Simulation summary

Task: estimate the r²SCAN+rVV10 with HSE06 band edges result for a nitrogen-for-sulfur substitution in triclinic YPSe3S (P-1, No. 2) (at the chemical potential limit most favorable to the defect).
Answer: defect formation energy at mid-gap 1.63 eV

Q: What does r²SCAN with HSE06 band edges give for a zirconium-for-yttrium substitution in tetragonal YZnAsO (P4/nmm, No. 129) (at the chemical potential limit most favorable to the defect) (remark: further charges may be stable)?
A: The defect formation energy at mid-gap is 0.91 eV.

Task: estimate the r²SCAN+rVV10 with HSE06 band edges result for Sr vacancy in Sr2ZnBiP (P21/m) (site 2e at 0.19 0.25 0.39, in the growth that favours it most).
Answer: defect formation energy at mid-gap 2.09 eV

Q: What does r²SCAN with HSE06 band edges give for As vacancy in MgCdSi2As4 (I-4) (in the growth that favours it most)?
A: The defect formation energy at mid-gap is 2.58 eV.

Task: estimate the r²SCAN+rVV10 with HSE06 band edges result for an interstitial copper atom in monoclinic arsenic triselenide (at the chemical potential limit most favorable to the defect).
Answer: defect formation energy at mid-gap 0.51 eV

Task: estimate the r²SCAN with HSE06 band edges result for a gold vacancy in hexagonal CuAuGa2O4 (P-6m2, No. 187) (at the chemical potential limit most favorable to the defect).
Answer: defect formation energy at mid-gap -0.01 eV

Q: What does r²SCAN with HSE06 band edges give for Ta on Nb's site in Cu6TaNbSe8 (F-43m) (in the growth that favours it most)?
A: The defect formation energy at mid-gap is -0.07 eV.

Task: estimate the r²SCAN with HSE06 band edges result for a thulium-for-yttrium substitution in cubic YSc3O6 (Ia-3, No. 206) (at the chemical potential limit most favorable to the defect).
Answer: defect formation energy at mid-gap -0.05 eV

Q: What does r²SCAN with HSE06 band edges give for an interstitial hydrogen atom in orthorhombic calcium pyroantimonate (Imma, No. 74) (at the chemical potential limit most favorable to the defect) (remark: further charges may be stable)?
A: The defect formation energy at mid-gap is -0.12 eV.

Task: estimate the r²SCAN with HSE06 band edges result for a selenium-for-arsenic substitution in trigonal BaMg5As4 (P-3m1, No. 164) (2d (1/3, 2/3, z) with z = 0.85, growth limit where the defect's ΔHf is lowest).
Answer: defect formation energy at mid-gap -0.14 eV

Q: What does r²SCAN with HSE06 band edges give for an yttrium-for-thorium substitution in hexagonal Rb2ThF6 (P-62m, No. 189) (at the chemical potential limit most favorable to the defect) (remark: further charges may be stable)?
A: The defect formation energy at mid-gap is -1.15 eV.

Task: estimate the r²SCAN with HSE06 band edges result for an oxygen vacancy in tetragonal Sr2CuGaO3S (P4/nmm, No. 129) (4f site at (0.75, 0.25, 0.29), at the chemical potential limit giving the lowest defect formation energy) (remark: further charges may be stable).
Answer: defect formation energy at mid-gap 2.66 eV

Q: What does r²SCAN with HSE06 band edges give for a fluorine vacancy in orthorhombic KSc2F7 (Cmmm, No. 65) (site 8q at 0.19 0.14 0.5, in the growth that favours it most) (remark: further charges may be stable)?
A: The defect formation energy at mid-gap is -2.41 eV.

Task: estimate the r²SCAN with HSE06 band edges result for Si on Al's site in LaAlO3 (Cmcm) (site 8g at 0.13 0.79 0.25, in the growth that favours it most) (remark: further charges may be stable).
Answer: defect formation energy at mid-gap -1.25 eV

Q: What does r²SCAN with HSE06 band edges give for F on O's site in Bi2Mg4O9 (P-3c1) (site 6f at 0.3 0 0.25, in equilibrium with the phases into which the crystal would decompose) (remark: further charges may be stable)?
A: The defect formation energy at mid-gap is 0.13 eV.

Task: estimate the r²SCAN+rVV10 with HSE06 band edges result for a phosphorus-for-arsenic substitution in orthorhombic silicon diarsenide (4g site at (0.17, 0.29, 0), under growth conditions most favorable to the defect).
Answer: defect formation energy at mid-gap -0.05 eV

Q: What does r²SCAN with HSE06 band edges give for a nitrogen vacancy in tetragonal SrBe2N2 (I4/mcm, No. 140) (at the chemical potential limit most favorable to the defect) (remark: further charges may be stable)?
A: The defect formation energy at mid-gap is 0.58 eV.

Q: What does r²SCAN with HSE06 band edges give for a carbon-for-nitrogen substitution in tetragonal SrMg3TiN4 (I41/a, No. 88) (16f site at (0.08, 0.08, 0.69), most favorable growth conditions for the defect)?
A: The defect formation energy at mid-gap is 1.52 eV.

Task: estimate the r²SCAN with HSE06 band edges result for an oxygen vacancy in tetragonal Na5Nd4Si4O16F (I-4, No. 82) (8g site at (0.05, 0.18, 0.22), under growth conditions most favorable to the defect) (remark: further charges may be stable).
Answer: defect formation energy at mid-gap 0.04 eV

Task: estimate the r²SCAN with HSE06 band edges result for O vacancy in CaTi2O5 (Pbam) (site 4f at 0 0.5 0.29, in the growth that favours it most) (remark: further charges may be stable).
Answer: defect formation energy at mid-gap -2.01 eV

Q: What does r²SCAN with HSE06 band edges give for an aluminum-for-silicon substitution in monoclinic Cu2CdSiSe3S (Cm, No. 8) (at the chemical potential limit most favorable to the defect)?
A: The defect formation energy at mid-gap is 0.43 eV.

Q: What does r²SCAN+rVV10 with HSE06 band edges give for a tin-for-antimony substitution in monoclinic InSb2S4Cl (C2/m, No. 12) (4i site at (0.45, 0, 0.22), under the growth conditions most favorable for the defect) (remark: further charges may be stable)?
A: The defect formation energy at mid-gap is 0.23 eV.

Q: What does r²SCAN with HSE06 band edges give for antisite fluorine on the phosphorus sublattice in tetragonal BaZnPF (P4/nmm, No. 129) (at the chemical potential limit most favorable to the defect) (remark: further charges may be stable)?
A: The defect formation energy at mid-gap is 1.60 eV.

Q: What does r²SCAN+rVV10 with HSE06 band edges give for Tl vacancy in Tl3SbS3 (R3m) (in the growth that favours it most) (remark: further charges may be stable)?
A: The defect formation energy at mid-gap is 0.46 eV.